Q: What does HSE06 + Boltzmann transport with a constant mean free path give for orthorhombic intermetallic Hf2Ga3 (space group #43) (at the r2SCAN equilibrium geometry, lattice constants ordered c < a < b) (remark: the same calculation in r2SCAN missed its lab check)?
A: The ordinary weak-field Hall coefficient at 295 K (negative if electron-like) (field along a) is 3.18 ×10⁻¹⁰ m³/C, the ordinary weak-field Hall coefficient at 295 K (negative if electron-like) (field along b) is 1.10 ×10⁻¹⁰ m³/C, the ordinary weak-field Hall coefficient at 295 K (negative if electron-like) (field along c) is 8.35 ×10⁻¹⁰ m³/C and the ordinary weak-field Hall coefficient at 295 K (negative if electron-like) (averaged over directions) is 4.21 ×10⁻¹⁰ m³/C.

Q: What does LAK + Boltzmann transport with a constant relaxation time give for Zr4NiP (space group P4/mcc) (r2SCAN structure) (remark: the same calculation in r2SCAN missed its lab check on Hall coefficients for a constant mean free path)?
A: The ordinary weak-field Hall coefficient at 295 K (negative if electron-like) (field along a) is 3.53 ×10⁻¹⁰ m³/C, the ordinary weak-field Hall coefficient at 295 K (negative if electron-like) (field along c) is -4.86 ×10⁻¹⁰ m³/C and the ordinary weak-field Hall coefficient at 295 K (negative if electron-like) (averaged over directions) is 0.733 ×10⁻¹⁰ m³/C.

Task: estimate the LAK + Boltzmann transport with a constant relaxation time result for B33 ZrNi (structure optimized with r2SCAN, axes chosen so that b > c > a) (remark: the same calculation in r2SCAN missed its lab check on Hall coefficients for a constant mean free path; the lattice has imaginary phonons at 295 K in one or more functionals; a component's sign depends on the scattering that is assumed).
Answer: ordinary weak-field Hall coefficient at 295 K (negative if electron-like) (field along a) -3.69 ×10⁻¹⁰ m³/C, ordinary weak-field Hall coefficient at 295 K (negative if electron-like) (field along b) -0.027 ×10⁻¹⁰ m³/C, ordinary weak-field Hall coefficient at 295 K (negative if electron-like) (field along c) -2.76 ×10⁻¹⁰ m³/C and ordinary weak-field Hall coefficient at 295 K (negative if electron-like) (averaged over directions) -2.16 ×10⁻¹⁰ m³/C

Task: estimate the LAK + Boltzmann transport with a constant mean free path result for tetragonal niobium telluride NbTe4 (space group #124) (cell and coordinates from the r²SCAN meta-GGA) (remark: the same calculation in r2SCAN missed its lab check; without dispersion, so weakly bound layers or chains may lie too far apart; so anisotropic that a polycrystal's value can lie far from the mean).
Answer: ordinary weak-field Hall coefficient at 295 K (negative if electron-like) (field along a) -7.16 ×10⁻¹⁰ m³/C, ordinary weak-field Hall coefficient at 295 K (negative if electron-like) (field along c) -31.3 ×10⁻¹⁰ m³/C and ordinary weak-field Hall coefficient at 295 K (negative if electron-like) (averaged over directions) -15.2 ×10⁻¹⁰ m³/C

Task: estimate the LAK + Boltzmann transport with a constant relaxation time result for Li2ZnGe (space group P63/mmc) (r2SCAN structure) (remark: the same calculation in r2SCAN missed its lab check on Hall coefficients for a constant mean free path; so anisotropic that a polycrystal's value can lie far from the mean).
Answer: ordinary weak-field Hall coefficient at 295 K (negative if electron-like) (field along a) -32.5 ×10⁻¹⁰ m³/C, ordinary weak-field Hall coefficient at 295 K (negative if electron-like) (field along c) 15.2 ×10⁻¹⁰ m³/C and ordinary weak-field Hall coefficient at 295 K (negative if electron-like) (averaged over directions) -16.6 ×10⁻¹⁰ m³/C

Q: What does HSE06 + Boltzmann transport with a constant mean free path give for La2Zn3Ge6 (space group Cmcm) (r2SCAN structure, axes c < a < b) (remark: the same calculation in r2SCAN missed its lab check; so anisotropic that a polycrystal's value can lie far from the mean)?
A: The ordinary weak-field Hall coefficient at 295 K (negative if electron-like) (field along a) is -25.1 ×10⁻¹⁰ m³/C, the ordinary weak-field Hall coefficient at 295 K (negative if electron-like) (field along b) is 13.9 ×10⁻¹⁰ m³/C, the ordinary weak-field Hall coefficient at 295 K (negative if electron-like) (field along c) is -21.2 ×10⁻¹⁰ m³/C and the ordinary weak-field Hall coefficient at 295 K (negative if electron-like) (averaged over directions) is -10.8 ×10⁻¹⁰ m³/C.

Q: What does LAK + Boltzmann transport with a constant mean free path give for ullmannite-type PdSbTe (cell and coordinates from the r²SCAN meta-GGA) (remark: the same calculation in r2SCAN missed its lab check; the mean Hall coefficient's sign depends on the scattering that is assumed)?
A: The ordinary weak-field Hall coefficient at 295 K (negative if electron-like) is 1.06 ×10⁻¹⁰ m³/C.

Task: estimate the r²SCAN + Boltzmann transport with a constant relaxation time result for orthorhombic lutetium gold telluride Lu5Au2Te2 (space group #64) (crystal structure from r²SCAN, cell edges b, c, a in order of increasing length) (remark: this method missed its lab check on Hall coefficients for a constant mean free path; without dispersion, so weakly bound layers or chains may lie too far apart; so anisotropic that a polycrystal's value can lie far from the mean).
Answer: ordinary weak-field Hall coefficient at 295 K (negative if electron-like) (field along a) 4.24 ×10⁻¹⁰ m³/C, ordinary weak-field Hall coefficient at 295 K (negative if electron-like) (field along b) -11.2 ×10⁻¹⁰ m³/C, ordinary weak-field Hall coefficient at 295 K (negative if electron-like) (field along c) 8.80 ×10⁻¹⁰ m³/C and ordinary weak-field Hall coefficient at 295 K (negative if electron-like) (averaged over directions) 0.605 ×10⁻¹⁰ m³/C